Calculations on MnNbBr₄Cl₂ (C2, No. 5) with r2SCAN+U+rVV10 yield a computed band gap of 0.5 eV.
Calculations on cubic antiperovskite Mg₃SbN with r2SCAN+rVV10 yield a magnetic moment per atom of 0.0 Bohr magnetons per atom.
With r2SCAN, we obtain for NaBe4N3 (P4/mmm) a magnetic moment per atom of 0.0 Bohr magnetons per atom.
With the learned potential PET-OMATPES, at its own relaxed structure and not DFT's, we obtain for NaEuAu₅Si₃ (P4mm, No. 99) an equilibrium volume predicted by a machine-learned interatomic potential of 19.70 Å3/atom, a MLFF formation energy at the MLFF-optimized geometry of -0.389 eV per atom and a MLIP E_hull (MLIP-relaxed structure) of 47 meV per atom.